DFT results

| formula | space group | case | theory | remark | Ni-rich equilibrium activation enthalpy of diffusion via V_Ni, with its most stable site as the zero of energy [eV] | Q (V_Ni mechanism, equilibrium, Si-rich, from the most stable site) [eV] |
|---|---|---|---|---|---|---|
| Ni2Si | Pnma | dissolved Li, rich limits set by the pure elements or spontaneous vacancies, ignoring other compounds | RPBE on r2SCAN geometries | the same calculation in r2SCAN missed its lab check | 3.34 | 1.47 |